First-principles data

According to DFT-PBE, Ba$_2$ZrSnO$_6$ in P4/mmm (at 8 GPa, started as Amm2) (remark: doubtful: it includes the strain energy of another functional's geometry) has an enthalpy difference with respect to the P4/mmm structure of -0.010 meV per atom.
At the rigid-ion Morse (force field) level, Mg$_2$ZrTiO$_6$ in P4/mmm (at 5 GPa, started as Cmmm) shows an enthalpy difference with respect to the P4/mmm structure of 0.000 meV per atom.